1L AgLaP2S6 (CuInP2S6 prototype) (uniform polarization reversal at fixed lattice, starting with the dipole pointing down, s is the path length over all atoms) was studied in r2SCAN+rVV10 (remark: not checked against measurements), where its electrostatic potential step ΔV at path length s = 0.27 Å (upper minus lower vacuum) equals -0.23 V, its electrostatic potential step ΔV at path length s = 0.54 Å (upper minus lower vacuum) equals -0.17 V, its electrostatic potential step ΔV at path length s = 0.8 Å (upper minus lower vacuum) equals -0.11 V, its electrostatic potential step ΔV at path length s = 1.05 Å (upper minus lower vacuum) equals -0.05 V and its electrostatic potential step ΔV at path length s = 1.34 Å (upper minus lower vacuum) equals 0.00 V.